Ti-doped m-HfO2 (P21/c), 6.25 cat% Ti, ε_xx = ε_yy = -3% referred to the polar phase's (001) plane, this phase's own lowest-energy orientation, one SQS realization, Hf30Ti2O64
functional: r2SCAN+rVV10
remark: not checked against measurements
energy relative to the polar Pca21 film: -44.0 meV per formula unit

polar orthorhombic (Pca21) ZrO2 with Y on 6.25% of the cation sites and compensating vacancies on 1.56% of the O sites, clamped to the polar phase's (001) plane at +3% biaxial strain, in its own lowest orientation, one quasi-random Zr30Y2O63 cell
functional: HSE06 on r2SCAN+rVV10 geometries
remark: not checked against measurements
energy relative to the polar Pca21 film: -24.5 meV per formula unit